First-principles data

1. TmV17B36 in P6/mmm, (11-21) surface: r2SCAN γ<sub>surf</sub> 2.61 J/m^2
2. Au1 Bi9 Nb4 O36 W4 in No. 6: r2SCAN net magnetization 0.00 Bohr magnetons per atom
3. sodium zinc orthosilicate (Na<sub>2</sub>ZnSiO<sub>4</sub>) in No. 7: HSE06 theoretical band gap 5.06 eV
4. As1 Mg1 Nb7 O32 V7 in No. 1: r2SCAN+U (remark: the magnetic order is undecided) max. atomic moment 1.43 μ_B, J<sub>s</sub> 0.11 T, magnetic energy difference ΔE = E<sub>other</sub> − E<sub>FM</sub> (lowest-energy other order) -15 meV per magnetic atom
5. Ca1 Ni1 Pd4 Zn4 in No. 83: r2SCAN net magnetization 0.00 Bohr magnetons per atom
6. Co1 Fe4 in No. 139, (103) slab: r2SCAN γ<sub>surf</sub> 2.71 J/m^2
7. Ca3 Nb8 O28 Si4 Sr5 in No. 1: a fit to the RPA's screening (on r2SCAN's bands) inverse screening radius 1.33 Å⁻¹
8. L10 PtHg, (101) slab, slab: large: r2SCAN DFT-r2SCAN adsorption energy of atomic hydrogen -0.45 eV, DFT-r2SCAN adsorption energy of atomic sulfur -1.18 eV, r²SCAN adsorption energy difference ΔE_H* − ΔE_S* 0.73 eV
9. Nb2Ni5Cu in P4/mmm: r2SCAN volumetric mass density 9.21 g/cm^3, energy relative to competing phases 34 meV atom⁻¹, cohesion energy 5.21 eV per atom, density of states at the Fermi energy 0.43 per eV per atom
10. Cu3 O7 Sr2 Y1 in No. 47, neutral oxygen monovacancy, O-rich: r2SCAN formation enthalpy 1.64 eV
11. Ba1 K2 O4 Ra2 in No. 8: r2SCAN volumetric mass density 5.51 g/cm^3, energy relative to competing phases 24 meV atom⁻¹, cohesion energy 4.10 eV per atom
12. Cd1 Li1 Na1 Si1 Te4 in No. 82, (101) slab: r2SCAN+rVV10 (remark: may be polar) γ<sub>surf</sub> 0.36 J/m^2